Calculated properties

According to DFT-HSE06, Lu on Hf's site next to S on O's site in monoclinic HfO2 [P21/c] (charge 0, spin 1/2, on the O site with 3 Hf at a mean 2.08 Å, about C1 symmetry, nucleus: Lu with 6 O at 2.14 to 2.31 Å and 1 S at 2.89 Å, part of the defect, 2.89 Å from the atom with the most spin) (remark: this charge is never the stable one; the isotropic part lacks core polarization) has a ¹⁷⁵Lu isotropic hyperfine coupling constant A_iso of 18.2 MHz and an anisotropic ¹⁷⁵Lu hyperfine constant b (A∥ = a + 2b) of 8.66 MHz.